First-principles data

GFN1-xTB (tight binding) predicts that MoWS₃Se [No. 8] (remark: doubtful: it relaxed to a cell whose proportions differ from the given one's by over 8%) has a hole effective mass mh* harmonically averaged over directions of 0.818 m_e.

DFT (LDA) gives Mg₃Zn₅O₈ (magnesium zinc oxide) [No. 6] (uniaxial strain ε = -1% along [001]) a hole effective mass mh* harmonically averaged over directions of 0.735 m_e, an E_strain of 0.448 meV per atom and a σ_uniaxial (tensile > 0) of -1.140 GPa.

DFT-PBEsol gives NaLiCu₂S₂ (sodium lithium copper sulfide) [No. 71] (remark: doubtful) a hole effective mass mh* harmonically averaged over directions of 1.095 m_e.

DFT (LDA) predicts that CdSn₂ZnO₄ (cadmium tin zinc oxide) [No. 99] has a hole effective mass mh* harmonically averaged over directions of 0.687 m_e.

SCAN predicts that Li₆SbBi [No. 166] ((0001)-plane biaxial strain: +0.5%) has a hole effective mass mh* harmonically averaged over directions of 0.224 m_e and an avg. in-plane stress (+ = tension) of 0.533 GPa.

DFT-PBE gives ZrHf₂GeO₈ [No. 115] a hole effective mass mh* harmonically averaged over directions of 1.341 m_e.

DFT-r2SCAN gives GeC7 [P-43m] (+1% biaxial strain in the (001) plane, other dimensions held) a hole effective mass mh* harmonically averaged over directions of 0.327 m_e, an E_strain of 3.740 meV per atom and an avg. in-plane stress (+ = tension) of 8.225 GPa.

DFT-PBE gives HfZr₃O₈ (hafnium zirconium oxide) [No. 115] (remark: doubtful) a hole effective mass mh* harmonically averaged over directions of 1.477 m_e.

DFT-PBEsol gives Sc₅GaN₆ (scandium gallium nitride) [No. 12] (with the lattice vectors of Sc₅InN₆) a hole effective mass mh* harmonically averaged over directions of 0.428 m_e.

LAK gives Rb₂Ni₃S₄ (rubidium nickel sulfide) [No. 69] (uniaxial strain ε = -2.25% along [010]) (remark: doubtful) a hole effective mass mh* harmonically averaged over directions of 1.840 m_e.

DFT-r2SCAN predicts that KRb₂AsF₆ [No. 225] ([001]–[110] shear strain: +1.5%) (remark: doubtful) has a hole effective mass mh* harmonically averaged over directions of 2.049 m_e.

DFT-r2SCAN predicts that Ge2ZrHfO6 [Pmm2] (remark: doubtful) has a hole effective mass mh* harmonically averaged over directions of 0.724 m_e.

GLLB-SC predicts that vacancy-ordered double perovskite PtCs₂Cl₆ ((001)-plane biaxial strain: +1.5%) (remark: doubtful) has a hole effective mass mh* harmonically averaged over directions of 4.326 m_e.

DFT-PBE gives MgZn₅O₆ (magnesium zinc oxide) [No. 8] ((001)-plane biaxial strain: +1.6%) a hole effective mass mh* harmonically averaged over directions of 0.548 m_e, an E_strain of 3.202 meV per atom and an avg. in-plane stress (+ = tension) of 2.655 GPa.

DFT-PBEsol predicts that monoclinic Ga₂S₃ has a hole effective mass mh* harmonically averaged over directions of 0.676 m_e.

DFT-PBE gives VNi₂AlO₆ (vanadium nickel aluminum oxide) [No. 146] (remark: doubtful) a hole effective mass mh* harmonically averaged over directions of 2.080 m_e.

revPBE+D3(BJ) gives Cu2GaBTe4 [I-4] a hole effective mass mh* harmonically averaged over directions of 0.224 m_e.

DFT-r2SCAN predicts that K3TaNb2O9 [Cm] (remark: doubtful) has a hole effective mass mh* harmonically averaged over directions of 1.506 m_e.

DFT-PBE gives PbTi₂SnO₆ (lead titanium tin oxide) [No. 123] (at 3 GPa) a hole effective mass mh* harmonically averaged over directions of 0.409 m_e.

WC predicts that W₃MoO₁₂ (tungsten molybdenum oxide) [No. 99] (remark: doubtful) has a hole effective mass mh* harmonically averaged over directions of 1.665 m_e.

mBJ gives HfZrO₄ (hafnium zirconium oxide) [No. 7] (at 10 GPa) (remark: doubtful) a hole effective mass mh* harmonically averaged over directions of 1.899 m_e.

DFT-r2SCAN gives ScBa₂TaO₆ (scandium barium tantalum oxide) [No. 38] (with the lattice vectors of ScPb₂TaO₆) (remark: doubtful) a hole effective mass mh* harmonically averaged over directions of 1.707 m_e.

GLLB-SC gives BAs [No. 216] (with the lattice vectors of BP) a hole effective mass mh* harmonically averaged over directions of 0.233 m_e.

revPBE+D3(BJ)-ATM gives ScAsO4 [I-4] (on the lattice of ScPO4) (remark: doubtful) a hole effective mass mh* harmonically averaged over directions of 6.606 m_e.

DFT-r2SCAN gives KNa2AuO2 [I4mm] (remark: doubtful) a hole effective mass mh* harmonically averaged over directions of 2.143 m_e.

DFT-r2SCAN predicts that Mg₂Cd₃S₄Se [No. 160] has a hole effective mass mh* harmonically averaged over directions of 0.485 m_e.

DFT (LDA) predicts that a 2D sheet of Ge₂TeSe has a hole effective mass mh* harmonically averaged over directions of 0.258 m_e.

DFT-PBEsol predicts that SC16 AlAs has a hole effective mass mh* harmonically averaged over directions of 0.111 m_e, a G_Hill of 42.77 GPa, a modulus of elasticity (Hill average) of 107.1 GPa, a C11 of 125.4 GPa and a C12 of 44.95 GPa. Experiment gives AlAs (F-43m) a shear modulus of 42.4 GPa and a Young's modulus of 116 GPa.

DFT-PBE predicts that BaSr₂Ti₃O₉ (barium strontium titanium oxide) [No. 164] ((0001)-plane biaxial strain: +2%) has a hole effective mass mh* harmonically averaged over directions of 1.205 m_e, an E_strain of 10.31 meV per atom and an avg. in-plane stress (+ = tension) of 6.665 GPa.

WC gives Sc₅InN₆ (scandium indium nitride) [No. 10] a hole effective mass mh* harmonically averaged over directions of 0.440 m_e.

DFT-PBE gives SrMgCl₄ (strontium magnesium chloride) [No. 123] a hole effective mass mh* harmonically averaged over directions of 1.005 m_e.

DFT (LDA) predicts that SrTiO₃ (strontium titanium oxide) [No. 127] (with the lattice vectors of SrHfO₃) (remark: doubtful) has a hole effective mass mh* harmonically averaged over directions of 1.227 m_e.